Crystal, Space group, System, Method, Theoretical Eg [eV]
(100) monoclinic Fe2Pd8Ag surface, C2/m, t_film = 6.6 Å, HSE12, 0.0
(110) monoclinic La3Au2Si4 surface, C2/m, t_film = 7.9 Å, DFT (r2SCAN), 0.0